Crystal & Case & Theory & Remark & Result \\
\hline
splitting of surface-bound AlCl into adsorbed aluminum and chlorine atoms on Mo(111) & - & optB88-vdW//rev-vdW-DF2 & the same calculation in rev-vdW-DF2 missed its lab check & reaction barrier measured from the adsorbed reactant 0.09 eV; apparent activation barrier, referenced to the gas-phase reactant -3.31 eV \\
decomposition CH3O* → CH3* + O* over MnP-structured RhSi (011), Si termination, axes b < a < c & - & optB88-vdW//rev-vdW-DF2 & the same calculation in rev-vdW-DF2 missed its lab check & reaction barrier measured from the adsorbed reactant 2.25 eV \\
reaction Ir(CH2CHCHCH2)(Cp)* → Ir(CH2CHCHCH2)* + (Cp)* on Ir(211) & - & rev-vdW-DF2 & this method missed its lab check; the saddle has no imaginary mode on a rigid slab; the barrier may be far too high, as the path may not begin at the reactant's lowest pose; DFT didn't follow the whole path & reaction barrier measured from the adsorbed reactant 0.90 eV; apparent activation barrier, referenced to the gas-phase reactant -3.57 eV \\
PH3* → PH2* + H* on Ru(0001) & - & optB88-vdW//rev-vdW-DF2 & the same calculation in rev-vdW-DF2 missed its lab check; the saddle is mainly another motion than the bond's breaking & reaction barrier measured from the adsorbed reactant 0.08 eV; apparent activation barrier, referenced to the gas-phase reactant -1.53 eV \\
Rh(CO)2* fragmentation step giving Rh(CO)* + CO* on an Rh(111) slab & - & rev-vdW-DF2 & this method missed its lab check & reaction barrier measured from the adsorbed reactant 0.29 eV \\
dissociation of adsorbed CH2OH into adsorbed HCHO and an adsorbed H atom on Al-terminated γ-TiAl(110) & - & r2SCAN+rVV10//rev-vdW-DF2 & the same calculation in rev-vdW-DF2 missed its lab check; the slab's lower magnetic state isn't used & reaction barrier measured from the adsorbed reactant 0.61 eV \\
reaction SiC* → C* + Si* on Si-terminated C54-TiSi2(111) & - & r2SCAN+rVV10//rev-vdW-DF2 & the same calculation in rev-vdW-DF2 missed its lab check & reaction barrier measured from the adsorbed reactant 1.37 eV \\
breakdown of Al(CH2CHCH2)(CH3) already adsorbed on Al/Rh-terminated RhAl(110) into Al(CH3)* and CH2CHCH2* & - & rev-vdW-DF2 & this method missed its lab check & reaction barrier measured from the adsorbed reactant 0.10 eV \\
MoO2Br2* → MoO2Br* + Br* on the Mo/N-terminated β-Mo2N(001) surface & - & optB88-vdW//rev-vdW-DF2 & the same calculation in rev-vdW-DF2 missed its lab check; it probably has a faster way to split & reaction barrier measured from the adsorbed reactant 0.17 eV; apparent activation barrier, referenced to the gas-phase reactant -5.36 eV \\
SiHCl2* → SiCl2* + H* on Cu(111) & - & r2SCAN+rVV10//rev-vdW-DF2 & the same calculation in rev-vdW-DF2 missed its lab check & reaction barrier measured from the adsorbed reactant 0.23 eV \\
reaction star-C4* → CCC* + C* on Al/Ir-terminated IrAl(110) & star-C4: three bare carbon atoms around a fourth & RPBE//rev-vdW-DF2 & - & reaction barrier measured from the adsorbed reactant 0.74 eV \\
surface step RuCl(CO)3(ads) → RuCl(CO)2(ads) + CO(ads) on CsCl-structured RuSi(110) with mixed Ru/Si termination & - & RPBE//rev-vdW-DF2 & the saddle has no imaginary mode on a rigid slab & reaction barrier measured from the adsorbed reactant 0.15 eV \\